Simulation summary

At the OFR2 level, Ba2SnNbO6 (Fm-3m) shows a formation energy of -2.6 eV/atom.

According to SCAN+rVV10, B7N4Sb3 (No. 119) has a formation energy of 0.2 eV/atom.